Li2AlGaS3Se (P1) by HSE (remark: doubtful: it includes the strain energy of another functional's geometry) → energy of mixing from Li2Ga2S3Se and Li2Al2S3Se in the C2 structure 0.579 meV/atom